Calculated properties

a (110)-oriented AgPb surface (Pm-3m) (15.5 Å thick) was studied in revPBE (remark: doubtful: it includes the strain energy of another functional's geometry), where its surface energy equals 0.33 J/m2.

a (11-20)-oriented Ti2CN surface (R-3m) (7.6 Å thick) was studied in WC (remark: doubtful: it includes the strain energy of another functional's geometry), where its surface energy equals 3.53 J/m2.

a (100)-oriented BaCdPF surface (P4/nmm) (8.7 Å thick) was studied in PBE+D3(BJ) (remark: doubtful: it includes the strain energy of another functional's geometry), where its surface energy equals 0.85 J/m2.

Within PBEsol, the (100) surface of Cd2SSe (Pmn21) (6.3 Å film) is found to have a surface energy of 0.41 J/m2.

a (100)-oriented orthorhombic platinum monosilicide surface (11.2 Å thick) was studied in optB88-vdW (remark: doubtful: it includes the strain energy of another functional's geometry), where its surface energy equals 1.67 J/m2.

A (001) slab of copper (Cu) (8.9 Å thick) was studied in PET-OMat-S (machine-learned potential), where its surface energy equals 1.60 J/m2. As measured, Cu (Fm-3m) has a mean surface energy of 1.725 J/m² (crystal-vapour).

Within PW91, a (11-20)-oriented LaScH4 surface (R-3m) (7.3 Å thick) (remark: doubtful: it includes the strain energy of another functional's geometry) is found to have a surface energy of 0.71 J/m2.

The (100) surface of SnGeO4 (P-421m) (9.2 Å film) was studied in PBE+D3(BJ), where its surface energy equals 1.22 J/m2.

a (001)-oriented pyrite-type nickel diarsenide surface (Pa-3) (5.8 Å thick) was studied in PBE, where its surface energy equals 0.64 J/m2.

The (100) surface of PtPdSi2 (Pmn21) (7.1 Å film) was studied in PBE (remark: doubtful: it includes the strain energy of another functional's geometry), where its surface energy equals 1.47 J/m2.

The (110) surface of B2 TiZn (Pm-3m) (6.6 Å film) was studied in optB88-vdW, where its surface energy equals 1.94 J/m2.

Within PBEsol, a (001)-oriented LiAg2 surface (P2/m) (6.9 Å thick) is found to have a surface energy of 0.91 J/m2.

Within PBEsol, the (10-11) surface of AuInSn (R-3m) (8.0 Å film) is found to have a surface energy of 0.67 J/m2.

The (110) surface of MoGeSi (I4mm) (9.2 Å film) was studied in rev-vdW-DF2 (remark: doubtful: it includes the strain energy of another functional's geometry), where its surface energy equals 2.14 J/m2.

a (110)-oriented alpha-tungsten monoboride surface (I4_1/amd) (6.6 Å thick) was studied in vdW-DF (remark: doubtful: it includes the strain energy of another functional's geometry), where its surface energy equals 1.96 J/m2.

Within PBE+D3, the (11-20) surface of ZnAl (R-3m) (4.3 Å film) (remark: doubtful: it includes the strain energy of another functional's geometry) is found to have a surface energy of 1.23 J/m2.

a (10-10)-oriented MnNbP2 surface (P-3m1) (5.6 Å thick) was studied in PET-OMat-S (machine-learned potential), where its surface energy equals 1.35 J/m2.

The (10-11) surface of Y2TeO6 (R-3) (9.8 Å film) was studied in MACE-MPA-0 (machine-learned potential), where its surface energy equals 0.76 J/m2.

a (100)-oriented Zn2CdS3 surface (Cmc2_1) (5.9 Å thick) was studied in r2SCAN, where its surface energy equals 0.49 J/m2.

Within rev-vdW-DF2, a (001)-oriented HfTa2C3 surface (I4/mmm) (6.7 Å thick) (remark: doubtful: it includes the strain energy of another functional's geometry) is found to have a surface energy of 1.99 J/m2.

The (100) surface of WRuO4 (P-421m) (4.8 Å film) was studied in PBE (remark: doubtful: it includes the strain energy of another functional's geometry), where its surface energy equals 1.18 J/m2.

Within PBEsol, a (101) slab of strontium iron arsenide (SrFe2As2) (I4/mmm) (3.7 Å thick) (remark: doubtful) is found to have a surface energy of 1.33 J/m2.

Within PET-OMAD-S (machine-learned potential), a (110)-oriented TaW surface (Cmme) (5.2 Å thick) is found to have a surface energy of 3.29 J/m2.

Within PW91, a (001)-oriented rock-salt indium mononitride surface (Fm-3m) (7.0 Å thick) (remark: doubtful: it includes the strain energy of another functional's geometry) is found to have a surface energy of 0.69 J/m2.